Formula  System  Theory  Remark  Result
reaction AlH2(Cp)* → AlH(Cp)* + H* on Al/Cu-terminated θ-CuAl2(101)  -  harmonic transition-state theory on r2SCAN+rVV10//rev-vdW-DF2  the same calculation in rev-vdW-DF2 missed its lab check on barriers; an earlier saddle may be higher  log10 of the forward rate constant in s⁻¹ (200 °C) 11.8; log10 of the forward rate constant in s⁻¹ (300 °C) 11.8; log10 of the forward rate constant in s⁻¹ (400 °C) 11.9; log10 of the backward rate constant in s⁻¹ (300 °C, per site at unit coverages) 8.2; log10 of the reaction probability per collision from the gas (300 °C) 0.0
bond-breaking step that turns adsorbed CH3CHCH2 into adsorbed CH3CCH2 plus hydrogen adatom on Si/Ti-terminated Ti5Si3(0001)  -  harmonic transition-state theory on rev-vdW-DF2  this method missed its lab check on barriers; the program warned about an electronic state  log10 of the forward rate constant in s⁻¹ (200 °C) 7.2; log10 of the forward rate constant in s⁻¹ (300 °C) 8.2; log10 of the forward rate constant in s⁻¹ (400 °C) 8.9; log10 of the backward rate constant in s⁻¹ (300 °C, per site at unit coverages) -3.2; log10 of the reaction probability per collision from the gas (300 °C) 0.0
reaction of adsorbed SiCl with adsorbed H to form adsorbed HCl and adsorbed Si on rhodium (100)  -  harmonic transition-state theory on r2SCAN+rVV10//rev-vdW-DF2  the same calculation in rev-vdW-DF2 missed its lab check on barriers; the path's real top is probably higher; probably too high; only an estimate, as no saddle converged; a reactant or product has no intact minimum  log10 of the forward rate constant in s⁻¹ (200 °C, per site at unit coverages) -7.4; log10 of the forward rate constant in s⁻¹ (300 °C, per site at unit coverages) -3.5; log10 of the forward rate constant in s⁻¹ (400 °C, per site at unit coverages) -0.8
reaction Ru(EtCp)(dmpd)* + O* → Ru(dmpd)* + cyclo[C(CH2CH3)(O)CHCHCHCH]* on Ru(10-15) precovered with 5.9 O per nm²  1.69 nm² cell, dmpd: 2,4-dimethylpentadienyl  harmonic transition-state theory on optB88-vdW//rev-vdW-DF2  the same calculation in rev-vdW-DF2 missed its lab check on clean surfaces' barriers; the layer rearranges into a higher form than its reference, and a lower one may exist; the barrier may be far too high, as the path may not begin at the reactant's lowest pose; the search may have missed a lower arrangement of the layer; the barrier may be too low, as DFT didn't follow the whole path; DFT didn't follow the whole path; the saddle is mainly another motion than the bond's breaking; may be too fast, as any rise to the separated fragments isn't counted  log10 of the forward rate constant in s⁻¹ (200 °C, per site at unit coverages) -23.1; log10 of the forward rate constant in s⁻¹ (300 °C, per site at unit coverages) -16.9; log10 of the forward rate constant in s⁻¹ (400 °C, per site at unit coverages) -12.5